First-principles data

Ca2 O6 Sn1 Ti1 (#123), lattice parameters set to Pb2TiSnO6 values; HSE06; theoretical smallest direct gap: 3.842 eV